First-principles data

With r2SCAN, we obtain for AsBiCaO₆Zn [#14] a density of 5.62 g/cm³ and a cohesive energy of 4.49 eV/atom.
With r2SCANh, we obtain for NaBa23W7TcO48 [F-43m] a theoretical band gap with spin-orbit coupling of 2.51 eV, a density of 6.52 g/cm³ and an energy above competing phases of 90 meV/atom.
With DD-r2SCANH with spin-orbit coupling, we obtain for Bi$_{2}$Cd$_{3}$OF$_{10}$ [R$\bar{3}$m] an excess of the least direct gap over the band gap by DD-r2SCANH of 0.00 eV.
Calculations on Sr$_{4}$HfIr$_{2}$TaO$_{12}$ (1$\bar{1}$2) [P$\bar{1}$] with r2SCAN yield a surface energy of 1.5 J/m2.
With r2SCAN, we obtain for LaSc(BO$_{3}$)$_{2}$ [P2$_{1}$] a volume of 11 Å³/atom.
Calculations on KMn$_{4}$Ir$_{2}$As$_{2}$ [P4/mmm] with r2SCAN yield a largest atomic moment of 3.53 μB, a magnetisation of 0.00 T, a size of the spin polarisation at Fermi level of 0.00 % and a lead of parallel spins over the best other order of -205 meV per magnetic atom.
With r2SCAN, we obtain for Mn$_{4}$FeGe$_{3}$ [P$\bar{3}$1m] a density of 7.39 g/cm³, an energy above competing phases of -6 meV/atom, a cohesive energy of 3.83 eV/atom and a states at Fermi level of 0.38 per eV per atom.
With r2SCAN, we obtain for HfNb$_{3}$Mn$_{4}$Fe$_{2}$Si$_{2}$ [Cm] a volume of 14 Å³/atom.
With r2SCAN, we obtain for the (010) surface of Ta2GeB3 [Cmcm] (remark: on (010), next to Ge) a barrier to splitting gaseous H2O in r2SCAN of 0.80 eV, a barrier to splitting adsorbed H2O in r2SCAN of 0.93 eV, a transition-state energy for splitting H2O in r2SCAN of 0.8 eV and an energy of H2O's fragments side by side in r2SCAN of -0.06 eV.
With r2SCAN+rVV10, we obtain for V$_{Se}$[0] in magnesium scandium selenide spinel (Se-rich growth conditions) a formation energy of 4.1 eV.
Calculations on Zr$_{5}$Ge$_{3}$O$_{16}$ [P$\bar{4}$] (ion: O, by: vacancy, directions: 1) with a learned potential (on structures that it relaxed and DFT didn't) yield a migration barrier for O by vacancies along the easiest path, by a learned potential of 1.37 eV.
With r2SCAN+U, we obtain for MgNi$_{4}$O$_{5}$ [P6$_{3}$/mmc] a density of 6.12 g/cm³ and an energy above competing phases of 26 meV/atom.
With r2SCAN+rVV10, we obtain for V$_{Te}$[0] in Ca$_{4}$LaAsTe$_{4}$ [I4/m] (Te-rich growth conditions) a formation energy of 4.4 eV.
Calculations on Mn$_{2}$ZrF$_{8}$·6H$_{2}$O [C2/c] with r2SCAN+U+rVV10 yield a largest atomic moment of 4.25 μB, a magnetisation of 0.00 T and a lead of parallel spins over the best other order of -2 meV per magnetic atom.
With HSE06, we obtain for BaNbF₇ [Pa-3, No. 205] a theoretical least direct gap of 7.14 eV.
With PBEsol, we obtain for Bi3O4F [I23] (remark: with most of the surface rearranged) a mean surface energy of the equilibrium shape of 0.48 J/m², a share of the equilibrium shape on its main form of face of 53 %, a flatness of the equilibrium shape of 1, an elongation of the equilibrium shape of 1, a sphericity of the equilibrium shape of 0.95 and a formation energy of a 5 nm particle of -1.397 eV per atom.